Rh4Si5 (P21/m): theory against experiment

### Density
| source | value | notes |
|---|---|---|
| revTPSS | 7.3 g/cm³ | calculated |
| r2SCAN | 7.2 g/cm³ | calculated |
| measured | 7.26 g/cm³ | monoclinic, X-ray density |
| measured | 7.32 g/cm³ | Rh4Si5 type |